First-principles data

According to rev-vdW-DF2//r2SCAN+rVV10, the reaction In(OiPr)* + 2 F* → In vacancy + InF2(OiPr)(g) at a top In atom (originally bonded to 6 F) on InF3(01-12) (1.17 nm² cell) (remark: not checked against measurements) has an E_des(etch product) of 4.52 eV.

According to PBEsol on HSE06 geometries, rhenium at the gallium position (Re(Ga)) in GaN (gallium nitride) (charge +3, spin 1/2, about Cs symmetry, nucleus: Ga with 4 N at 1.92 to 2.08 Å, 3.28 Å from the atom with the most spin, mean of 2 alike) has a ⁶⁹Ga nuclear quadrupole coupling eQV_zz/h of 39.6 MHz and a local spin population from Voronoi analysis of 0.013 electrons.

At the DFT (r2SCAN) level, a Zn atom (bonded to 4 O; to 5 O without the defect; 2.26 Å from the defect) at interstitial H (charge +1; as a hydroxyl; nearest metals Zn at 2.3 Å, In at 2.6 Å, In at 2.7 Å, In at 2.8 Å and In at 3.0 Å) in amorphous In-Zn oxide (In:Zn = 2:1) (remark: such values missed their lab check; a learned potential made the glass) shows a ⁶⁷Zn quadrupolar coupling constant C_Q of 30.3 MHz and a ηQ of 0.14.

According to rev-vdW-DF2, the decomposition of surface-bound HCOOH to surface-bound HCOO and H on Mo(110) with 2.7 coadsorbed N(CH3)2 per nm² (in-plane cell area 1.12 nm²) (remark: this method missed its lab check on clean surfaces' barriers; any barrier to entering the layer is left out) has an ETS relative to the gas-phase reactant of -1.21 eV.

According to RPBE, a single Nb adatom on bare NiAl(110) (remark: the same calculation in r2SCAN+rVV10 missed its lab check on metal adatoms) has an adatom adsorption energy E_ads (gas-phase atom as zero, negative if bound) of -3.922 eV.

According to rev-vdW-DF2//r2SCAN+rVV10, AlN(10-10) bearing one F on each top Al and one H on each top N, with 4.3 × 10¹⁴ N cm⁻² replaced by 3 F each (surface area of 0.93 nm² per cell) (remark: a rebuilt layer, which a real surface needn't reach) has a shift of the vacuum level from the unmodified surface, relative to the potential deep in the slab of 0.27 eV.

According to all-electron r2SCAN ΔSCF on r2SCAN+rVV10 geometries, a Cl atom (bonded to C) of gaseous chloromethane (CH3Cl) (isolated molecule) has a Cl 2p3/2 binding energy shift relative to Cl bonded to H in gas-phase HCl of -1.14 eV.

At the harmonic transition-state theory on rev-vdW-DF2 level, the reaction HCOOH* → CHOH* + O* on Ru(0001) precovered with 5.9 CH3 per nm² (1.02 nm² cell) (remark: this method missed its lab check on clean surfaces' barriers; an adsorbed state may be short-lived) shows a log₁₀(k_−1/s⁻¹), reverse step, per site with θ = 1 for each reacting adsorbate, T = 300 °C of 3.6.